Simulation summary

formula, system, theory, remark, NQCC C_Q for Ga-71 [MHz], ηQ
amorphous InGaZnO4 (cooled at 3 K/ps), "Ga atom (neighbours O at 1.81, 1.83 and 1.89 Å; H at 1.65 Å; nearest metal Zn at 3.04 Å; 1.65 Å from the defect) at an O vacancy holding one H (charge +1; as H on metal; the missing O was bonded to 2 In and 1 Ga; nearest metals Ga at 1.9 Å, In at 2.0 Å, In at 2.4 Å, Ga at 3.3 Å and Zn at 3.4 Å)", LAK on r2SCAN geometries, such values missed their lab check; a learned potential made the glass, -13.6, 0.50